Ga6Hg5O14 (Cmc21) by r²SCAN => total magnetic moment per atom 0.00 μB per atom
Pd7Ba6Li16 (Fm-3m) by r²SCAN => total magnetic moment per atom 0.00 μB per atom